First-principles data

We ran DFT-r2SCAN on intermetallic TaRh3Ga2 [P4/mmm, no. 123] and found that its orbital-resolved DOS at E_F for Ta 5d (eV⁻¹ per Ta atom) is 0.75, its orbital-resolved DOS at E_F for Rh 4d (eV⁻¹ per Rh atom) is 0.27, its orbital-resolved DOS at E_F for Ga 4s (eV⁻¹ per Ga atom) is 0.010 and its orbital-resolved DOS at E_F for Ga 4p (eV⁻¹ per Ga atom) is 0.078.

We ran DFT-r2SCAN on Zr3Cu3C [Fd-3m] and found that its orbital-resolved DOS at E_F for Zr 4d (eV⁻¹ per Zr atom) is 0.94, its orbital-resolved DOS at E_F for Cu 3d (eV⁻¹ per Cu atom) is 0.16 and its orbital-resolved DOS at E_F for C 2p (eV⁻¹ per C atom) is 0.13.

We ran DFT-r2SCAN on intermetallic CaCuSn2 [P2_1/m, no. 11] and found that its orbital-resolved DOS at E_F for Ca 3d (eV⁻¹ per Ca atom) is 0.23, its orbital-resolved DOS at E_F for Cu 3d (eV⁻¹ per Cu atom) is 0.085, its orbital-resolved DOS at E_F for Sn 5s (eV⁻¹ per Sn atom) is 0.047 and its orbital-resolved DOS at E_F for Sn 5p (eV⁻¹ per Sn atom) is 0.28.

We ran DFT-r2SCAN on intermetallic La2Ir3PtGa4 [P-4m2, no. 115] and found that its orbital-resolved DOS at E_F for La 5d (eV⁻¹ per La atom) is 0.60, its orbital-resolved DOS at E_F for La 4f (eV⁻¹ per La atom) is 0.095, its orbital-resolved DOS at E_F for Ir 5d (eV⁻¹ per Ir atom) is 0.44, its orbital-resolved DOS at E_F for Pt 5d (eV⁻¹ per Pt atom) is 0.12, its orbital-resolved DOS at E_F for Ga 4s (eV⁻¹ per Ga atom) is 0.065 and its orbital-resolved DOS at E_F for Ga 4p (eV⁻¹ per Ga atom) is 0.39.